Computed values

rev-vdW-DF2 gives the (100) surface of La3Pd (space group Pnma) (10.8 Å film) a calculated energy band gap of 0.00 eV. r2SCAN gives Ta replacing Ti (Ta_Ti) (site 2 of 3) in Ni6Ti5Mg (space group C2/m) (substituted fraction x = 1/10) a cell length a of 7.421 Å, a b lattice parameter of 12.71 Å, a cell length c of 4.240 Å, a ⟨d⟩ from the doped site to its 8 NNs of 2.555 Å and a ΔV/V (per-atom volumes) of 0.955 %. TASK predicts that a freestanding sheet of ReWSe2S2 has a WF of 4.07 eV. HISS+SOC predicts that the (100) surface of HgPb2S3 (space group C2/m) (film 12.0 angstroms in thickness) has a calculated minimum direct band gap of 1.888 eV. r2SCAN+SOC gives the (001) surface of Sr2Ag (space group Pnma) (11.1 Å film) a WF of 2.54 eV. r2SCAN gives Ir2Sr2O7 (space group Fd-3m) a cell length a of 10.43 Å. HSEsol gives ordered Mn4OsSi0.5Ge0.5 (space group C2/m) (remark: doubtful: it includes the strain energy of another functional's geometry) an excess enthalpy over a mechanical mixture of Cmmm Mn4OsGe and Cmmm Mn4OsSi of -4.021 meV/atom. LDA gives a sheet of NiCl2 (space group P63mc) (2 layers) a cleavage energy Ecl of 0.16 J/m^2. r2SCAN gives a neutral Se-on-S antisite defect (Se_S) in Y2SSe2 (space group Immm) (35-site supercell, all Δμ = 0 relative to the elemental phases) a ΔEf of 0.33 eV. HSE12s gives the (11-20) surface of AuPt2Fe (space group R-3m) (film 8.3 angstroms in thickness) a magnetic moment per atom of 1.04 μB/atom. PET-MAD-S 1.6 (machine-learned potential) gives Pd3PtTe5Se3 (space group P1) (remark: doubtful: it includes the strain energy of another functional's geometry) an excess enthalpy over a mechanical mixture of C2/m PtPd3Te8 and C2/m PtPd3Se8 of 0.818 meV/atom. PBEsol+SOC predicts that the (001) surface of CeTeCl (space group P4/nmm) (8.1 Å film) has an electronic density of states near the Fermi level (within about 0.2 eV) of 2.625 states/eV per atom, a largest local spin magnetic moment μ_spin of 0.926 Bohr magnetons and a largest magnitude of the atomic orbital moment μL of 1.039 Bohr magnetons.